First-principles data

ordered LuTa0.5Nb0.5O4 (space group No. 5) by DFT-PBE → mean distance from the Lu site to its 8 nearest neighbours 2.345 Å